Computed values

[r2SCAN on HSE06 geometries] A-type lanthanum sesquioxide, oxygen-site vacancy next to a hafnium substitutional on lanthanum, charge -3, spin 1, on the O site with 4 La at a mean 2.39 Å, about Cs symmetry, nucleus: La with 6 O at 2.40 to 3.03 Å, 3.69 Å from the atom with the most spin, mean of 2 alike (remark: the ground state is unsure): spin density integrated over the atom's Voronoi cell = 0.337 electrons
[hybrid DFT (HSE06)] baddeleyite (zirconium(IV) oxide), selenium substitutional on oxygen, charge -1, spin 1/2, on the O site with 3 Zr at a mean 2.09 Å, about C1 symmetry, nucleus: O with 4 Zr at 2.15 to 2.27 Å, 2.27 Å from the atom with the most spin: isotropic hyperfine parameter a for ¹⁷O = 1.85 MHz, anisotropic ¹⁷O hyperfine coupling constant b (A∥ = a + 2b) = -2.01 MHz, e²qQ/h for ¹⁷O = -0.81 MHz, quadrupolar asymmetry parameter ηQ = 0.74, spin density integrated over the atom's Voronoi cell = 0.023 electrons, PAW-sphere p spin population of the atom = 0.002 electrons